- ordered GaSe0.5S0.5 (P-3m1): r2SCAN+rVV10 minimum optical phonon frequency at q = 0 20 cm^-1, wavenumber of the highest vibrational mode at the Brillouin zone center with TO–LO splitting 343 cm^-1, out-of-plane static dielectric constant 5.67
- Bi3AsTe6 (R3m): r2SCAN+D4 minimum optical phonon frequency at q = 0 11 cm^-1, wavenumber of the highest vibrational mode at the Brillouin zone center with TO–LO splitting 175 cm^-1
- stannite Cu2SiTe4Zn: r2SCAN+rVV10 minimum optical phonon frequency at q = 0 55 cm^-1, wavenumber of the highest vibrational mode at the Brillouin zone center with TO–LO splitting 358 cm^-1
- Co2CuO5Si (C2/m): r2SCAN+U minimum optical phonon frequency at q = 0 53 cm^-1
- S2Sn (Fd-3m): r2SCAN+rVV10 minimum optical phonon frequency at q = 0 63 cm^-1, wavenumber of the highest vibrational mode at the Brillouin zone center with TO–LO splitting 340 cm^-1, inverse effective dielectric constant (1/ε∞ − 1/ε_0) 0.0748
- ordered Cd0.25Zn0.75Se (P-43m): r2SCAN+rVV10 minimum optical phonon frequency at q = 0 54 cm^-1, wavenumber of the highest vibrational mode at the Brillouin zone center with TO–LO splitting 241 cm^-1, average polar-mode frequency ⟨ω⟩ 196 cm^-1
- O9SrV4 (P4/n): r²SCAN minimum optical phonon frequency at q = 0 98 cm^-1
- kambaldaite (NaNi4(CO3)3(OH)3·3H2O): r2SCAN+U minimum optical phonon frequency at q = 0 62 cm^-1
- Be3Ni2Zr (P6/mmm): r2SCAN+rVV10 minimum optical phonon frequency at q = 0 201 cm^-1, ω_max(Γ) without LO-TO splitting 625 cm^-1
- BaGe7N10 (Pc): lattice dynamics at Γ (perturbation theory in HSE06, with r2SCAN's k-mesh correction) minimum optical phonon frequency at q = 0 25 cm^-1, ω_max(Γ) without LO-TO splitting 998 cm^-1
- BaMnO6Te (P312): r²SCAN minimum optical phonon frequency at q = 0 94 cm^-1
- orthorhombic FeGaO3 (Pna21): r2SCAN+U minimum optical phonon frequency at q = 0 90 cm^-1
- CaLaFeMoO6 (P21): r2SCAN+U minimum optical phonon frequency at q = 0 93 cm^-1
- YSbSe3 (Pnma): r2SCAN+rVV10 minimum optical phonon frequency at q = 0 25 cm^-1, wavenumber of the highest vibrational mode at the Brillouin zone center with TO–LO splitting 228 cm^-1, average polar-mode frequency ⟨ω⟩ 70 cm^-1
- BaGa2SiS6 (P1): r2SCAN+rVV10 minimum optical phonon frequency at q = 0 62 cm^-1, wavenumber of the highest vibrational mode at the Brillouin zone center with TO–LO splitting 558 cm^-1
- zincblende CdTe (F-43m): r2SCAN+rVV10 minimum optical phonon frequency at q = 0 140 cm^-1, wavenumber of the highest vibrational mode at the Brillouin zone center with TO–LO splitting 166 cm^-1